DFT results

* amorphous SiO2 slab bearing 4.1 OH per square nanometer of surface, band of the antisymmetric deformation of CH3 bonded to C (3 modes per cell) at the reacting site before the step O-H* + (O)2Hf(NEtMe)2* → (O)3Hf(NEtMe)* + HNEtMe (earlier: Hf(NEtMe)4 binds at O-H and loses NEtMe as HNEtMe, then the grafted group loses NEtMe as HNEtMe to another O-H), 1.5 nm² cell: r²SCAN+rVV10 (remark: not checked against measurements; one small patch, and a learned potential made the glass) IR intensity per cell from the dynamic dipole normal to the surface 1.8 km/mol